According to DFT (PBEsol), Ru2SrO6 (space group P-31m) (+0.8% isotropic strain within the (10-10) plane) has an atomic volume of 14 A^3/atom. At the OFR2 level, Al2Ag2SSe3 (space group C2) shows a theoretical minimum direct energy gap of 1.580 eV. According to optB86b-vdW+SOC, paramontroseite vanadium dioxide (+1.2% isotropic strain within the (010) plane) has an average DOS within approximately ±0.4 eV of the Fermi level of 0.531 states/eV per atom, a highest spin moment of any atom of 1.026 μ_B and a largest magnitude of the atomic orbital moment μ_L of 0.025 μ_B. According to DFT (PBEsol), Zn2Cd2MgS5 (space group R3m) has a θ_D from the mean sound velocity of 275.8 K. According to LDA (VWN), SnPbAg2Cl6 (space group R3) has an electron effective mass of 0.95 m₀. According to MS-PBEl, NbPtGa (space group F-43m) (+2% uniaxial strain along [001]) has an atomic volume of 18 A^3/atom. According to DFT (PBEsol), ZrRb2ClI2Br3 (space group Fmm2) has a theoretical bandgap of 2.1 eV. According to DFT (PBEsol), Al3CuNi4 (space group P4/mmm) has a resistivity ρ at 300 K of 7 micro-ohm cm. At the PBEsol+D3(BJ)+SOC level, cubic cadmium sulphide (space group F-43m) shows a theoretical minimum direct energy gap of 0.917 eV. As measured, CdS (F-43m) has a band gap of 2.4 eV (zincblende, 300 K, direct). According to HSE06 hybrid DFT, Sn2NbZrSb2 (space group P4mm) has an atomic volume of 23 A^3/atom. According to HSE06 hybrid DFT, GeSb2Se4 (space group R-3m) (under 1 GPa) has a theoretical minimum direct energy gap of 0.275 eV. According to optB88-vdW, MgCd3S2Te2 (space group Pm) has a theoretical minimum direct energy gap of 0.556 eV. At the DFT (PBEsol) level, BiIn3O7 (space group Cmcm) shows an atomic volume of 13 A^3/atom. At the DFT-LDA level, Ti3SO5 (space group P31m) shows a formation enthalpy of -3.1 eV per atom. At the rVV10 level, MoW2S6 (space group Cm) (+2.4% isotropic strain within the (001) plane) (remark: without LO-TO splitting) shows a highest optical phonon frequency at Γ of 421 cm^-1. At the r2SCAN meta-GGA level, 3R-copper indium oxide shows a ρ of 6.388 g/cm³, a mean NN distance of 1.917 Å, a cell length a of 3.307 Å, a unit-cell parameter c of 17.32 Å and an average In-site bond length (6 nearest neighbors) of 2.183 Å. In experiments on it, a = 3.292, c = 17.388 Å (delafossite).